At the DFT-HSE06 level, Tl2ZrBr6 [R-3, rhombohedral] shows a theoretical least direct gap of 3.60 eV and a theoretical band gap with spin-orbit coupling of 3.48 eV. At the r2SCAN+rVV10 level, the (110) surface of K4HfTe4 [P42/nmc] shows a surface energy of 0.18 J/m². At the DFT-r2SCAN level, a selenium interstitial in andalusite-type Al2GeO5 shows a binding energy of one added Se atom of -3.15 eV, a volume that one added Se atom takes up of 4.0 Å³ and a change of the cell's net moment with one Se atom added of 2 μB. According to DFT-r2SCAN, La2Rh2Zn15 [R-3m, rhombohedral] has a volume of 16.2 Å³ per atom.